Simulation summary

At the r²SCAN level, NbSi5C6 (space group P3m1) (+0.8% biaxial strain in the (0001) plane) shows a V/N of 11 Å^3/atom.
According to GGA-PBEsol, WS3 (space group Pm-3m) has a mass density of 4.665 g/cm^3, an average nearest-neighbor distance ⟨d$_{NN}$⟩ of 2.318 angstrom, a lattice parameter a of 4.637 angstrom and a mean bond length between the S site and its 2 nearest neighbours of 2.318 angstrom.
At the GGA-PBE level, MgMn$_{6}$P$_{4}$ (magnesium manganese phosphide) (space group Amm2) shows a ΔH$_{f}$ of -0.6 eV per atom.
According to GGA-PBE, Cu$_{2}$PbTiO$_{4}$ (copper lead titanium oxide) (space group I$\bar{4}$m2) (at 20 GPa) has a relative change in volume ΔV/V$_{0}$ of -12.53 %.
At the vdW-DF-cx level, CrB-type CuZr shows a density of states within about 0.2 eV of the Fermi energy of 0.922 states/eV per atom and an average Fermi velocity of 2.453 10⁵ m/s.
According to GGA-PBEsol, InAlO$_{3}$ (indium aluminum oxide) (space group P6$_{3}$/mmc) (+2% biaxial strain in the (0001) plane, other dimensions held) has an average nearest-neighbor distance ⟨d$_{NN}$⟩ of 1.960 angstrom, a distance from oxygen to the closest atom in its first coordination shell of 1.895 angstrom and a longest O bond length in the first coordination shell of 1.917 angstrom.
According to PBE0@PBE, Sn$_{3}$S$_{4}$Se$_{2}$ (space group P$\bar{3}$m1) (P-3m1 order with 33% unlike pairs) has a theoretical energy gap of 2.2 eV.
At the GGA-PBE level, Ag$_{5}$PdSn$_{2}$ intermetallic (space group Pmm2) shows a ΔH$_{f}$ of -0.1 eV per atom.
According to EAM (force field), Ti$_{3}$Mo$_{3}$Co$_{7}$ intermetallic (space group R3m) (+1.5% biaxial strain in the (11-20) plane) has a V/N of 14 Å^3/atom.
At the GGA-PBE level, Ag$_{3}$Ga$_{3}$Sn$_{2}$ intermetallic (space group Pmm2) (at 0.5 GPa) shows a lattice parameter a of 4.626 angstrom, a b-axis length of 5.844 angstrom, a lattice constant c of 6.138 angstrom, a mass density of 7.708 g/cm^3, an average nearest-neighbor distance ⟨d$_{NN}$⟩ of 2.888 angstrom and a distance from tin to the closest atom in its first coordination shell of 2.981 angstrom.
According to GGA-PBE, CdSiN2 (space group R3m) (on the lattice of ZnSiN2) has an average nearest-neighbor distance ⟨d$_{NN}$⟩ of 1.772 angstrom and a mean bond length between the Cd site and its 4 nearest neighbours of 2.073 angstrom.
At the LDA level, VNb$_{2}$TaO$_{8}$ (vanadium niobium tantalum oxide) (space group P2/m) shows a magnetization M of 0.2 μB/atom.
At the GGA-PBEsol level, CoCuAl$_{2}$ intermetallic (space group P$\bar{6}$m2) (remark: doubtful) shows an average Fermi velocity of 4.130 10⁵ m/s.
At the GGA-PBEsol level, a sheet of PbMnCl2I2 (+4.8% biaxial strain in its plane) shows a magnetization M of 0.8 μB/atom.
When unstrained CeO2 (cubic, Fm-3m) is measured, the static permittivity is 26. At the GGA-PBEsol level, ceria (CeO$_{2}$) (space group Fm$\bar{3}$m) (+1% biaxial strain in the (001) plane, other dimensions held) (remark: doubtful: the differences between the cells may be largely numerical noise or rounding) shows a static ε$_{r}$ of 30.
According to GGA-PBE, Ba2MnHgS4 (space group P4/mmm) (spins alternating (100) planes) has a magnetization M of 0.0 μB/atom.
According to PBE+D2, V3S4Se2 (space group P-3m1) (+1% uniaxial strain along [11-20]) (remark: doubtful) has a density of states within about 0.2 eV of the Fermi energy of 0.758 states/eV per atom.
According to GGA-PBE, W$_{2}$SeO$_{9}$ (space group P4/mmm) has a ΔH$_{f}$ of -1.4 eV per atom.
At the SCAN level, ZrNb$_{5}$N$_{6}$ (zirconium niobium nitride) (space group R32) shows a density of states within about 0.4 eV of the Fermi energy of 0.272 states/eV per atom.
According to rVV10, In$_{2}$B$_{3}$N$_{3}$As$_{2}$ (space group R3m) (remark: doubtful) has a density of states within about 0.2 eV of the Fermi energy of 0.172 states/eV per atom.
According to PBE+D3(BJ), a 2D sheet of BiSbTe$_{3}$ has a ΔH$_{f}$ of -0.1 eV per atom.
At the PBEsol+D3(BJ) level, In$_{2}$CuP (indium copper phosphide) (space group Cmcm) (remark: doubtful) shows a density of states within about 0.2 eV of the Fermi energy of 0.289 states/eV per atom.
At the GGA-PBEsol level, Fe$_{3}$PtNi intermetallic (space group P4mm) shows a near-E$_{F}$ spin polarization of -41.72 % and a maximum atom-resolved spin moment of 2.772 Bohr magnetons.
When CdTe (F-43m) is measured, the melting point is 1365 K (sphalerite). According to r²SCAN, zinc-blende CdTe has a melting temperature T$_{m}$ of 1270 K.